reaction Co(tmeda)Cl2* → Co(tmeda)Cl* + Cl* on Co/Si-terminated CoSi(100) precovered with 5.1 CH3 per nm², 1.56 nm² cell, tmeda: tetramethylethylenediamine by rev-vdW-DF2 (remark: the barrier may be too high, as the path starts above the reactants' lowest state) → cobalt-chlorine distance in the activated complex (bond being broken) 2.94 Å, magnitude of the TS imaginary frequency with the slab atoms held fixed 89 cm⁻¹, net adsorbate charge at the transition state from Bader analysis -0.36 e, ΔZPE‡ (forward) 0.04 eV